First-principles data

compound & case & method & result \\
\hline
[VOF(OH)(H2O)3]+ (solvent: water) & six-coordinate, distorted octahedral, singlet spin state & ωB97M-V/SMD//B3LYP-D4 with no outer waters & q_IAO(V) 1.54 e; q_IAO(F ligand) -0.49 e; average intrinsic atomic orbital (IAO) charge per coordinated water molecule 0.18 e; hydroxo ligand charge q(OH) from IAO population analysis -0.23 e; O(oxo) IAO charge -0.35 e; q_IAO(most positive H) 0.453 e \\
[VO2(H2O)4]+ (solvent: water) & six-coordinate, distorted octahedral, singlet spin state & ωB97M-V/SMD//B3LYP-D4 with no outer waters & q_IAO(V) 1.41 e; average intrinsic atomic orbital (IAO) charge per coordinated water molecule 0.17 e; average oxo ligand charge (IAO) -0.55 e; q_IAO(most positive H) 0.450 e \\
[VO2(H3PO4)(H2O)3]+ (solvent: water) & distorted octahedral, singlet, ligand bound by 1 phosphoryl O, protonated at phosphoryl O ×3; ligand, in any protonation state: phosphate & ωB97M-V/SMD//B3LYP-D4 with no outer waters & q_IAO(V) 1.40 e; partial charge of the coordinated H3PO4 group in the intrinsic atomic orbital basis 0.18 e; average oxo ligand charge (IAO) -0.55 e; average intrinsic atomic orbital (IAO) charge per coordinated water molecule 0.17 e; q_IAO(most positive H) 0.461 e \\
[VO(OH)(H2O)4]²⁺ in aqueous solution & octahedral, spin multiplicity 1 & ωB97M-V/SMD//B3LYP-D4 with no outer waters & q_IAO(V) 1.52 e; average intrinsic atomic orbital (IAO) charge per coordinated water molecule 0.23 e; hydroxo ligand charge q(OH) from IAO population analysis -0.14 e; O(oxo) IAO charge -0.28 e; q_IAO(most positive H) 0.460 e \\
VO2(C6H5O2)(OH)⁻ (aq) & tetrahedral, singlet, ligand bound by 1 phenolic O, protonated at phenolic O; ligand, in any protonation state: catecholate & ωB97M-V/SMD//B3LYP-D4 with no outer waters & q_IAO(V) 1.42 e; intrinsic atomic orbital charge on the catecholate ligand -0.52 e; average oxo ligand charge (IAO) -0.73 e; hydroxo ligand charge q(OH) from IAO population analysis -0.45 e; q_IAO(most positive H) 0.411 e \\
aqueous [VO2(C3H2O4)(H2O)]⁻ & distorted trigonal bipyramidal, singlet, ligand bound by 2 carboxyl O; ligand, in any protonation state: malonate & ωB97M-V/SMD//B3LYP-D4 with no outer waters & q_IAO(V) 1.42 e; intrinsic atomic orbital charge on the malonate ligand -1.32 e; IAO-derived charge of the aquo ligand 0.18 e; average oxo ligand charge (IAO) -0.64 e; q_IAO(most positive H) 0.442 e \\
aqueous [V(H2O)6]²⁺ & octahedral, quartet & ωB97M-V/SMD//B3LYP-D4 with no outer waters & q_IAO(V) 1.17 e; average intrinsic atomic orbital (IAO) charge per coordinated water molecule 0.14 e; q_IAO(most positive H) 0.435 e; spin population on V 2.95 \\
VOCl(OH)2(H2O)⁻ (aq) & trigonal bipyramidal, doublet & ωB97M-V/SMD//B3LYP-D4 with no outer waters & q_IAO(V) 1.35 e; q_IAO(Cl ligand) -0.65 e; O(oxo) IAO charge -0.70 e; ⟨q_IAO⟩ of the OH ligands -0.58 e; IAO-derived charge of the aquo ligand 0.15 e; q_IAO(most positive H) 0.433 e \\
[VO(C2O4)(OH)(H2O)2] in water & distorted octahedral, singlet, ligand bound by 2 carboxyl O; ligand, in any protonation state: oxalate & ωB97M-V/SMD//B3LYP-D4 with no outer waters & q_IAO(V) 1.49 e; intrinsic atomic orbital charge on the oxalate ligand -1.21 e; average intrinsic atomic orbital (IAO) charge per coordinated water molecule 0.17 e; hydroxo ligand charge q(OH) from IAO population analysis -0.25 e; O(oxo) IAO charge -0.37 e; q_IAO(most positive H) 0.455 e \\
[VF2(H2O)4]+ (solvent: water) & octahedral, spin multiplicity 3 & ωB97M-V/SMD//B3LYP-D4 with no outer waters & q_IAO(V) 1.54 e; mean IAO ligand charge ⟨q(F)⟩ -0.61 e; average intrinsic atomic orbital (IAO) charge per coordinated water molecule 0.17 e; q_IAO(most positive H) 0.446 e; spin population on V 1.94 \\
[VO2Cl(H2O)3] in water & six-coordinate, distorted octahedral, singlet spin state & ωB97M-V/SMD//B3LYP-D4 with no outer waters & q_IAO(V) 1.31 e; q_IAO(Cl ligand) -0.55 e; average intrinsic atomic orbital (IAO) charge per coordinated water molecule 0.13 e; average oxo ligand charge (IAO) -0.58 e; q_IAO(most positive H) 0.443 e \\
[VOCl2(H2O)3] in water & spin-1/2, in a distorted octahedral environment & ωB97M-V/SMD//B3LYP-D4 with no outer waters & q_IAO(V) 1.27 e; mean IAO ligand charge ⟨q(Cl)⟩ -0.62 e; average intrinsic atomic orbital (IAO) charge per coordinated water molecule 0.15 e; O(oxo) IAO charge -0.49 e; q_IAO(most positive H) 0.440 e; spin population on V 1.14 \\
[VOF2(H2O)3]+ (solvent: water) & six-coordinate, distorted octahedral, singlet spin state & ωB97M-V/SMD//B3LYP-D4 with no outer waters & q_IAO(V) 1.60 e; mean IAO ligand charge ⟨q(F)⟩ -0.45 e; average intrinsic atomic orbital (IAO) charge per coordinated water molecule 0.20 e; O(oxo) IAO charge -0.30 e; q_IAO(most positive H) 0.457 e \\
[VF(H2O)5]²⁺ in aqueous solution & octahedral, spin multiplicity 3 & ωB97M-V/SMD//B3LYP-D4 with no outer waters & q_IAO(V) 1.56 e; q_IAO(F ligand) -0.57 e; average intrinsic atomic orbital (IAO) charge per coordinated water molecule 0.20 e; q_IAO(most positive H) 0.453 e; spin population on V 1.96 \\
[VO(C6H7O7)(OH)(H2O)]+ (solvent: water) & distorted octahedral, singlet, ligand bound by 1 alcohol O and 2 carboxyl O, protonated at carboxyl O ×3; ligand, in any protonation state: citrate & ωB97M-V/SMD//B3LYP-D4 with no outer waters & q_IAO(V) 1.47 e; intrinsic atomic orbital charge on the citrate ligand -0.03 e; hydroxo ligand charge q(OH) from IAO population analysis -0.28 e; O(oxo) IAO charge -0.38 e; IAO-derived charge of the aquo ligand 0.23 e; q_IAO(most positive H) 0.455 e \\